Within PBE, BaSrHf2O6 (Fm-3m) is found to have a computed direct band gap of 3.699 eV.
Experiment gives Si (Fd-3m) a smallest direct gap of 3.48 eV. Within revPBE, hexagonal diamond Si (P63/mmc) is found to have a computed direct band gap of 0.993 eV.
Within B3LYP, InVO4 (I4_1/a) (at the lattice parameters of YVO4) is found to have a computed direct band gap of 3.407 eV.
Within PBE+D3(BJ), RbBiO2 (R-3m) is found to have a computed direct band gap of 1.635 eV.
Cu3TaSe2S2 (Cmm2) ((001) biaxial strain, ε = +2%) was studied in MS2, where its computed direct band gap equals 2.161 eV.
Ga5Al3Se8 (P3m1) (+2% biaxial strain in the (0001) plane, other dimensions held) was studied in PBEsol+D3(BJ), where its computed direct band gap equals 0.808 eV.
A sheet of GaTe (+2% uniaxial strain in its plane, at right angles to a shortest lattice vector) was studied in HSE06@PBE, where its computed direct band gap equals 2.213 eV.
GaScO3 (C2/m) (on the lattice of GaAlO3) was studied in optB88-vdW, where its computed direct band gap equals 4.002 eV.
Within B3LYP, GeSi2N4 (Pm) (pressure: 10 GPa) is found to have a computed direct band gap of 6.001 eV.
Within HSE06@PBE, AlBN2 (R3m) (pressure: 2.5 GPa) is found to have a computed direct band gap of 5.370 eV.
Within HSEsol, NaOH (R3m) (strained +1.5% in shear between [0001] and [11-20]) is found to have a computed direct band gap of 5.154 eV.
ZnCdIn4Se8 (C2) was studied in PBEsol, where its computed direct band gap equals 0.853 eV.
Within B3LYP, Sn3SiO8 (P2/m) is found to have a computed direct band gap of 3.126 eV.
Within B3PW91, 2H-SiGe is found to have a computed direct band gap of 1.420 eV.
In experiments on unstrained SiC (3C, F-43m), the smallest direct gap is 6.0 eV (298 K). Within GW (G0W0@LDA), 3C-SiC (F-43m) (+2% strain along the [001] axis, no transverse cell relaxation) is found to have a computed direct band gap of 5.664 eV.
Within HSE06, TiSiO4 (Cmmm) is found to have a computed direct band gap of 2.695 eV.